Computed values

Na2AgTlF6 (R3), neutral Tl vacancy, 40-atom cell, from the pure elements; r2SCAN; formation energy: 4.09 eV
(101) Ca2Rh surface (I4/mcm), 11.5 Å film; PET-OMat-S (machine-learned potential); surface energy: 0.61 J m⁻²